DFT results

mTASK gives the (110) facet of In₃As₂Sb in Cmc2₁, No. 36 (4.3 Å thick film) an electron affinity of 2.64 eV.
LDA gives the (010) facet of Mg₂CdHgSe₄ in Cm, No. 8 (8.6 Å thick film) an electron affinity of 4.54 eV.
r2SCAN+D4 predicts that the (112̄0) facet of K₂SiH₆ in P3̄m1, No. 164 (7.9 Å thick film) has an electron affinity of 2.11 eV.
HISS+SOC gives a (112̄0) surface slab of MgCN₂ (thickness of about 8 Å, with substitution of the outermost Mg by Ba) an electron affinity of 0.58 eV.
LDA predicts that the (112̄0) facet of CdHgSeTe in R3m, No. 160 (4.5 Å thick film) has an electron affinity of 3.94 eV.
r2SCAN+SOC predicts that the (010) facet of Ba₂Au₂Sn in Immm, No. 71 (6.4 Å thick film) has an electron affinity of 2.75 eV.
MS2 gives the (112̄0) facet of ScInSe₂ in R3̄m, No. 166 (3.9 Å thick film) an electron affinity of 3.50 eV.
PBEsol gives the (010) facet of SrYAgSe₃ in P2₁/m, No. 11 (8.2 Å thick film) an electron affinity of 3.43 eV.
r2SCAN gives a (112̄0) surface slab of KCuCl₂ (slab thickness of about 10 Å, surface indexed in the ordered cell) an electron affinity of 1.93 eV.
PBEsol predicts that the (010) facet of ordered Cd₀.₆Zn₀.₄Te in Cm, No. 8 (8.9 Å thick film) has an electron affinity of 3.69 eV.
GAM predicts that the (112̄0) facet of Ga₂AlB₂As₅ in R3m, No. 160 (7.5 Å thick film) has an electron affinity of 3.99 eV.
r2SCAN predicts that the (112̄0) facet of ZnHfN₂ in R3̄m, No. 166 (9.9 Å thick film) has an electron affinity of 2.56 eV.
LDA gives the (010) facet of HgZn₂Se₃ in Cc, No. 9 (12.3 Å thick film) an electron affinity of 4.52 eV.
LDA predicts that the (010) facet of In₂GaSb₃ in Imm2, No. 44 (13.5 Å thick film) has an electron affinity of 4.23 eV.
optB88-vdW predicts that the (112̄0) facet of CsYCdBr₆ in P312, No. 149 (14.3 Å thick film) has an electron affinity of 4.05 eV.
r2SCAN predicts that the (111) surface of Sc2CrH6 in Fm-3m (15.0 Å film) has an electron affinity of 2.21 eV.